Pb8Se3Te4S (Pm, monoclinic) / DFT (PBEsol) / median optical transition energy: 2.100 eV / mixing energy relative to Pb8Se3Te5 and Pb8Se3S5 in the P2/m structure: 15.95 meV per atom
Al3Ru (P42/mnm, tetragonal) / B1WC / median optical transition energy: 3.903 eV
SnPbTi2O6 (I4mm) / QSGW / median optical transition energy: 8.302 eV
Mo3WS4Se4 (Pm) / HSE06+D3 / median optical transition energy: 5.054 eV / mixing energy relative to WSSe and MoSSe in the Pnnm structure: -1.492 meV per atom
BiSb3O2S4 (Cm, monoclinic) / DFT (PBEsol) / median optical transition energy: 3.231 eV
Nb2Sr3O8 (R-3m, rhombohedral) / GW (G0W0@HSE06) / median optical transition energy: 10.48 eV
BaN3Cl (P21/m, monoclinic) / mBEEF / median optical transition energy: 8.675 eV
NaHS (Pmc21) / TASK / median optical transition energy: 10.54 eV
BaSr3O8 (Pmm2) / HSE06 hybrid DFT / median optical transition energy: 11.28 eV
CoRhAs2S2 (P21) / r2SCAN meta-GGA / median optical transition energy: 3.227 eV / mixing energy relative to RhAsS and CoAsS in the P213 structure: 13.71 meV per atom
ZnCaPbS3 (Cmcm, orthorhombic) / HSE06 hybrid DFT / median optical transition energy: 5.649 eV
Mg4N2HF (Imma, orthorhombic) / SCAN+rVV10 / median optical transition energy: 7.229 eV
Sn2Pb2SeTe2S (Pm, monoclinic) / HSE06 hybrid DFT / median optical transition energy: 2.100 eV
ZrHfSi2C4 (P3m1, trigonal) / r2SCAN meta-GGA / median optical transition energy: 4.150 eV
2H-SiC (P63mc) / TPSS / median optical transition energy: 7.338 eV
Zn2SnGeN4 (Pmn21) / PBE0 / median optical transition energy: 9.102 eV
galena (PbS) / MS1 / median optical transition energy: 3.189 eV
Au6Rb4Cs2SbAs3 (Pm, monoclinic) / HSE06 hybrid DFT / median optical transition energy: 3.754 eV
Sr4PbO6 (R-3c) / MN15 / median optical transition energy: 11.20 eV
zinc-blende ScN / DD-RSH-CAM / median optical transition energy: 7.516 eV
As2SSe2 (C2/m, monoclinic) / HSE06+D3(BJ) / median optical transition energy: 2.727 eV
SiP (Pnnm, orthorhombic) / r2SCAN meta-GGA / median optical transition energy: 4.203 eV
Lu4Te3S4 (C2/m, monoclinic) / r2SCAN meta-GGA / median optical transition energy: 4.779 eV
Li5ReN4 (Pmmn), Tc substituting for Re, 1 in 4 / r2SCAN meta-GGA / median optical transition energy: 6.273 eV
SnSr3BaS5 (Cm, monoclinic) / DFT (PBEsol) / median optical transition energy: 4.467 eV
In2LaTlCl6 (R3, rhombohedral) / DFT (PBEsol) / median optical transition energy: 6.052 eV
Sn2Zn4SiGeN8 (Pm, monoclinic) / PBE0 / median optical transition energy: 9.452 eV
Zn6Te5Se (I222, orthorhombic) / HSE06 hybrid DFT / median optical transition energy: 4.397 eV
CuBiSrS3 (Cmcm, orthorhombic) / r2SCAN meta-GGA / median optical transition energy: 4.754 eV
K2H2SSe (P-1, triclinic) / HSE06 hybrid DFT / median optical transition energy: 8.924 eV
Ag2CdSiS4 (Pmn21) / HSE06 hybrid DFT / median optical transition energy: 7.064 eV
AgK3H4 (Imm2, orthorhombic) / EV93 / median optical transition energy: 5.393 eV